{"compound": "tetragonal GaInS4Sr", "space_group": "P4/nbm, tetragonal", "method": "M06-2X", "computed minimum vertical band gap [eV]": 6.284}